{"compound": "(211)-oriented fluorite-type lead dioxide surface", "method": "DFT (PBE)", "remark": "perhaps lowered by a distortion", "surface formation energy [J m-2]": 0.43}